Formula; System; Theory; Remark; Result
amorphous InZnO_x (In/Zn = 5/1); "In atom (bonded to 5 O; 3.49 Å from the defect) at an O vacancy holding two H (charge +2; as one H on metal and a hydroxyl; the missing O was bonded to 3 In; nearest metals In at 2.0 Å, In at 2.3 Å, In at 2.7 Å, Zn at 2.8 Å and In at 3.5 Å)"; LAK on r²SCAN geometries; "such values missed their lab check, which had only other elements; a learned potential made the glass"; nuclear quadrupole interaction constant C_Q(¹¹⁵In) -114 MHz
glassy In2O3; "In atom (bonded to 5 O; to 6 O without the defect; 2.37 Å from the defect) at an O vacancy (charge +2; the missing O was bonded to 4 In; nearest metals In at 2.4 Å, In at 2.4 Å, In at 2.4 Å, In at 2.5 Å and In at 3.1 Å)"; r2SCAN; "such values missed their lab check, which had only other elements; a learned potential made the glass"; "nuclear quadrupole interaction constant C_Q(¹¹⁵In) -392 MHz; η_Q 0.89"